Q: What does DFT-r2SCAN give for a neutral Ta-on-Al antisite (site 2 of 5) in TaWAl10 in P312 (36-atom cell)?
A: The avg. 1NN radial relaxation around the defect (+ outward, − inward) is 0.025 Å and the maximum change in position of a host atom is 0.048 Å.

Q: What does DFT-PBE give for a neutral vacant aluminum site (site 1 of 2) in Ga2AlN3 in P3m1 (36-atom supercell)?
A: The avg. 1NN radial relaxation around the defect (+ outward, − inward) is 0.275 Å and the maximum change in position of a host atom is 0.291 Å.